Simulation summary

barium tin sulfide (BaSn2S3) (P21/m) by G0W0 from r2SCAN (with r2SCAN's spin-orbit coupling added) => theoretical smallest direct gap from G0W0 with spin-orbit coupling 2.17 eV, theoretical Eg,dir − Eg (G0W0+SOC) 0.00 eV
KCOF3 (P21/c) by r2SCAN+rVV10 => bulk modulus B 26 GPa